Calculated properties

Calculations on the (010) surface plane of La3RuSn (space group #11) (7.2-Å-thick slab) with HSE06 hybrid DFT yield a density of states within about 0.2 eV of the Fermi energy of 0.556 states/eV per atom.
Calculations on the (100) surface plane of V10Mo (space group #12) (10.6-Å-thick slab) with r2SCAN+D3(BJ)-ATM yield a density of states within about 0.2 eV of the Fermi energy of 1.284 states/eV per atom.
Calculations on the (110) surface plane of WRu3CoSi5 (space group #99) (6.2-Å-thick slab) with GGA-PBEsol yield a density of states within about 0.2 eV of the Fermi energy of 0.631 states/eV per atom.
With r2SCAN meta-GGA, we obtain for the (101) surface of Ti5ZnSb2 (space group I4/mcm) (6.9 Å film) a density of states within about 0.2 eV of the Fermi energy of 1.079 states/eV per atom.
With DFT-LDA, we obtain for NbRh5 (space group #65) a density of states within about 0.2 eV of the Fermi energy of 0.830 states/eV per atom.
Calculations on W2CoPt (space group I4/mmm) with BLYP yield a density of states within about 0.2 eV of the Fermi energy of 0.768 states/eV per atom and an average Fermi velocity of 4.622 10⁵ m/s.
With r2SCAN meta-GGA, we obtain for RbMnVCl6 (space group #149) (remark: doubtful) a density of states within about 0.2 eV of the Fermi energy of 0.633 states/eV per atom.
With HSE06 hybrid DFT, we obtain for the (100) surface of V8Ni (space group I4/mmm) (4.3 Å film) (remark: doubtful: the cells may be in different spin or electronic states, so their differences needn't come from the stated change) a density of states within about 0.2 eV of the Fermi energy of 0.522 states/eV per atom.
With DFT-LDA, we obtain for the (010) surface plane of marcasite-type CoSe2 (17.2-Å-thick slab) a density of states within about 0.2 eV of the Fermi energy of 0.586 states/eV per atom.
Calculations on Ti2FePt (space group #123) with GGA-PBEsol yield a density of states within about 0.2 eV of the Fermi energy of 0.905 states/eV per atom, an average Fermi velocity of 2.631 10⁵ m/s, an arithmetic mean of the Voigt and Reuss shear moduli of 56.43 GPa, a modulus of elasticity (Hill average) of 155.3 GPa, a second-order elastic constant C11 of 359.1 GPa and a second-order elastic constant C12 of 105.0 GPa.
With DFT-LDA, we obtain for Cu3Si (space group P63/mmc) a density of states within about 0.2 eV of the Fermi energy of 0.265 states/eV per atom.
With HSE06 hybrid DFT, we obtain for the (110) surface of ScHfRuCo (space group F-43m) (8.9 Å film) a density of states within about 0.2 eV of the Fermi energy of 0.523 states/eV per atom.
Calculations on the (110) surface plane of Nb5V (space group #12) (6.1-Å-thick slab) with HISS+SOC yield a density of states within about 0.2 eV of the Fermi energy of 0.761 states/eV per atom.
Calculations on the (0001) surface plane of Mg2PdAl (space group #194) (4.3-Å-thick slab) with rev-vdW-DF2 yield a density of states within about 0.2 eV of the Fermi energy of 0.310 states/eV per atom.
With r2SCAN meta-GGA, we obtain for In2SbTe (space group #123) a density of states within about 0.2 eV of the Fermi energy of 0.304 states/eV per atom and an average Fermi velocity of 10.61 10⁵ m/s.
Calculations on the (001) surface plane of Hf2Ti2N3 (space group #12) (10.1-Å-thick slab) with r2SCAN+rVV10+SOC yield a density of states within about 0.2 eV of the Fermi energy of 0.479 states/eV per atom.